Calculated properties

## lithium antimonide in No. 225
HSE06@PBE results
calculated VBM–CBM gap: 1.21 eV
expt.: band gap = 1.25 eV (β)

## CaMg2Sb2 in No. 164
optB88-vdW results
calculated VBM–CBM gap: 0.86 eV